First-principles data

| crystal | space group | system | functional | remark | electron work function [eV] |
|---|---|---|---|---|---|
| Mg7In2 | No. 162 | (0001) slab, 7.8 Å film | HSE | doubtful | 3.73 |